Computed values

Calculations on AgAuNa4 (P4/mcc, No. 124) with r2SCAN+rVV10 yield a theoretical density of 4.36 g/cm³, an energy above the lowest-energy combination of other phases of 21 meV per atom, an energy of cohesion of 2.02 eV/atom and a DOS at E_F of 0.33 per eV per atom.